DFT-LDA run on HfO2 (space group P-3m1), sheet, 2 layers finished: cleavage energy = 0.10 J m-2